Simulation summary

1. interstitial O in a non-crystalline In-Ga-Zn mixed oxide (In:Ga:Zn = 2:1:2 by moles of metal), charge 0, as a peroxide ion, with O bonded to Ga at 1.88 Å, Zn at 2.01 Å, and O bonded to In at 2.12 Å, Zn at 2.16 Å, In at 2.50 Å: r2SCAN (remark: a learned potential made the glass) interatomic distance in the O–O bond 1.477 angstrom, highest harmonic wavenumber of the defect with the host atoms frozen 891 1/cm, mean Bader charge on those oxygen atoms -0.71 e
2. an interstitial O2 molecule in amorphous In-Ga-Zn oxide (In:Ga:Zn = 2:1:3), charge -2, as a peroxide ion, with O bonded to Ga at 2.06 Å, In at 2.21 Å, In at 2.23 Å, and O bonded to Zn at 2.04 Å, In at 2.22 Å, Zn at 2.44 Å: r2SCAN (remark: a learned potential made the glass) interatomic distance in the O–O bond 1.465 angstrom, highest harmonic wavenumber of the defect with the host atoms frozen 892 1/cm, mean Bader charge on those oxygen atoms -0.72 e
3. interstitial O<sub>2</sub> in low-density a-InGaZnO<sub>4</sub> (5.24 g/cm³), defect charge state 0, spin-1 O<sub>2</sub> molecule, neither O metal-bound: r2SCAN (remark: a learned potential made the glass) interatomic distance in the O–O bond 1.205 angstrom, highest harmonic wavenumber of the defect with the host atoms frozen 1618 1/cm, mean Bader charge on those oxygen atoms -0.01 e
4. interstitial O in amorphous In-Ga-Zn oxide (In:Ga:Zn = 4:2:3), charge 0, as a peroxide ion, with O bonded to Ga at 1.89 Å, Zn at 2.09 Å, and O bonded to Ga at 2.05 Å, Zn at 2.25 Å, In at 2.40 Å: r2SCAN (remark: a learned potential made the glass) interatomic distance in the O–O bond 1.474 angstrom, highest harmonic wavenumber of the defect with the host atoms frozen 883 1/cm, mean Bader charge on those oxygen atoms -0.70 e
5. an interstitial O2 molecule in amorphous Ga-Zn oxide (Ga:Zn = 1:1), charge -2, as a peroxide ion, with O bonded to Ga at 1.99 Å, Zn at 2.21 Å, and O bonded to Ga at 1.85 Å, Zn at 2.00 Å, Zn at 2.44 Å: r2SCAN (remark: a learned potential made the glass) interatomic distance in the O–O bond 1.481 angstrom, highest harmonic wavenumber of the defect with the host atoms frozen 904 1/cm, mean Bader charge on those oxygen atoms -0.72 e
6. interstitial O<sub>2</sub> molecule in amorphous In-Ga-Zn oxide (In:Ga:Zn = 4:1:1), charge -1, as a superoxide ion, with O bonded to In at 2.24 Å, and O bonded to In at 2.31 Å: r2SCAN (remark: a learned potential made the glass) interatomic distance in the O–O bond 1.322 angstrom, highest harmonic wavenumber of the defect with the host atoms frozen 1177 1/cm, mean Bader charge on those oxygen atoms -0.41 e
7. interstitial O in amorphous In-Ga-Zn oxide (In:Ga:Zn = 1:3:2), charge 0, as a peroxide ion, with O bonded to Ga at 1.88 Å, Zn at 2.08 Å, and O bonded to Ga at 1.84 Å: r2SCAN (remark: a learned potential made the glass) interatomic distance in the O–O bond 1.504 angstrom, highest harmonic wavenumber of the defect with the host atoms frozen 879 1/cm, mean Bader charge on those oxygen atoms -0.71 e
8. peroxo defect of charge +2 arising from hole self-trapping in noncrystalline In-Ga oxide (In:Ga molar ratio 1:5), charge +2, as a peroxide ion, with O bonded to Ga at 1.98 Å, Ga at 2.06 Å, and O bonded to Ga at 1.95 Å, In at 2.23 Å, Ga at 2.29 Å: r2SCAN (remark: a learned potential made the glass; the holes would rather be in the valence band) interatomic distance in the O–O bond 1.496 angstrom, highest harmonic wavenumber of the defect with the host atoms frozen 851 1/cm, mean Bader charge on those oxygen atoms -0.71 e
9. O at an interstitial site in amorphous In-Zn oxide (In:Zn = 5:1 at. ratio), charge 0, as a peroxide ion, with O bonded to In at 2.19 Å, In at 2.26 Å, In at 2.37 Å, and O bonded to In at 2.18 Å, Zn at 2.20 Å, In at 2.23 Å: r2SCAN (remark: a learned potential made the glass) interatomic distance in the O–O bond 1.502 angstrom, highest harmonic wavenumber of the defect with the host atoms frozen 849 1/cm, mean Bader charge on those oxygen atoms -0.72 e
10. interstitial O<sub>2</sub> molecule in amorphous In-Ga-Zn oxide (In:Ga:Zn = 1:1:4), defect charge state 0, spin-1 O<sub>2</sub> molecule, neither O metal-bound: r2SCAN (remark: a learned potential made the glass) interatomic distance in the O–O bond 1.213 angstrom, highest harmonic wavenumber of the defect with the host atoms frozen 1525 1/cm, mean Bader charge on those oxygen atoms -0.07 e
11. interstitial O in a non-crystalline In-Ga-Zn mixed oxide (In:Ga:Zn = 2:3:1 by moles of metal), charge 0, as a peroxide ion, with O bonded to In at 2.11 Å, In at 2.17 Å, and O bonded to In at 2.12 Å, In at 2.12 Å: r2SCAN (remark: a learned potential made the glass) interatomic distance in the O–O bond 1.461 angstrom, highest harmonic wavenumber of the defect with the host atoms frozen 922 1/cm, mean Bader charge on those oxygen atoms -0.69 e
12. O at an interstitial site in amorphous In-Ga oxide (In:Ga = 3:1 at. ratio), charge 0, as a peroxide ion, with O bonded to Ga at 1.95 Å, In at 2.22 Å, and O bonded to Ga at 1.93 Å, In at 2.33 Å: r2SCAN (remark: a learned potential made the glass) interatomic distance in the O–O bond 1.490 angstrom, highest harmonic wavenumber of the defect with the host atoms frozen 887 1/cm, mean Bader charge on those oxygen atoms -0.71 e
13. interstitial O<sub>2</sub> in amorphous In-Ga-O (In:Ga = 1:1), charge -1, as a superoxide ion, with O bonded to Ga at 2.31 Å, In at 2.43 Å, and O bonded to Ga at 2.13 Å, In at 2.27 Å: r2SCAN (remark: a learned potential made the glass) interatomic distance in the O–O bond 1.321 angstrom, highest harmonic wavenumber of the defect with the host atoms frozen 1163 1/cm, mean Bader charge on those oxygen atoms -0.42 e
14. an interstitial O2 molecule in amorphous In-Ga-Zn oxide (In:Ga:Zn = 1:3:6), charge 0, as a triplet O2 molecule, with O bonded to no metal, and O bonded to Zn at 2.43 Å: r2SCAN (remark: a learned potential made the glass) interatomic distance in the O–O bond 1.215 angstrom, highest harmonic wavenumber of the defect with the host atoms frozen 1501 1/cm, mean Bader charge on those oxygen atoms -0.07 e
15. interstitial O<sub>2</sub> molecule in amorphous In-Ga-Zn oxide (In:Ga:Zn = 1:2:1), defect charge state 0, spin-1 O<sub>2</sub> molecule, neither O metal-bound: r2SCAN (remark: a learned potential made the glass) interatomic distance in the O–O bond 1.209 angstrom, highest harmonic wavenumber of the defect with the host atoms frozen 1551 1/cm, mean Bader charge on those oxygen atoms -0.06 e
16. interstitial O<sub>2</sub> molecule in amorphous In-Ga-Zn oxide (In:Ga:Zn = 3:2:1), charge 0, as a triplet O2 molecule, with O bonded to no metal, and O bonded to In at 2.58 Å: r2SCAN (remark: a learned potential made the glass) interatomic distance in the O–O bond 1.217 angstrom, highest harmonic wavenumber of the defect with the host atoms frozen 1476 1/cm, mean Bader charge on those oxygen atoms -0.10 e